HSE06 predicts that an In vacancy near the heterointerface of In0.5Ga0.5As grown pseudomorphically on InP(001) (8.1 Å from the interface 1 plane, in In0.5Ga0.5As, coordinated to 4 As) (remark: one site in one model; the defect moves or rebonds away from this site; this method missed its lab check) has an isotropic Ga-69 hyperfine coupling of the atom with the most spin (charge state 0) of 810.3 MHz. HSE06 gives H_i at the SiO2/Al0.25Ga0.75N interface for both polarities of Al0.25Ga0.75N (0.0 Å into the amorphous SiO2 from interface 2, the N face, (000-1), of Al0.25Ga0.75N against SiO2, bonded to 1 O at charge +1, bonded to 1 N at charge -1) (remark: one site in one model; the H stays a proton, with its electrons on the stack's own atoms; this method missed its lab check) an isotropic Ga-69 hyperfine coupling of the atom with the most spin (charge state 0) of 5374.2 MHz.